When the (-212) surface of Y6Mg3O2N2Se6F2 (P-1) is calculated with r2SCAN meta-GGA (remark: on (−212), next to N and Y), the H$_2$ dissociation barrier starting from the gas-phase molecule at the r2SCAN level is 0.23 eV, the dissociation barrier of adsorbed H$_2$ (r2SCAN) is 0.38 eV, the transition-state energy E$_{TS}$ for dissociative adsorption of H$_2$ (r²SCAN) is 0.23 eV and the final-state energy for H$_2$ dissociation onto adjacent sites (r2SCAN) is -0.16 eV. We ran r2SCAN meta-GGA on Lu$_2$IrAl$_3$ (P6$_3$/mmc, no. 194) and found that its E$_{form}$ is -0.85 eV atom⁻¹. When LiTa$_6$Nb$_{12}$C$_{15}$S$_6$ (P-31m, no. 162) is calculated with r2SCAN meta-GGA, the area-weighted mean surface energy from the Wulff construction is 0.60 J/m², the Wulff area ratio A$_{hkl}$/A$_{total}$ for the dominant form is 79 %, the flatness of the Wulff construction is 6.95, the equilibrium crystal shape (ECS) elongation is 1, the Wadell sphericity of the Wulff polyhedron is 0.52 and the formation energy ΔE$_f$ for a 5 nm crystallite is -0.711 eV atom⁻¹. We ran r2SCAN+rVV10 on KCuZrTe$_3$ (Cmcm, no. 63) and found that its magnetic moment per atom is 0.00 μ_B/atom.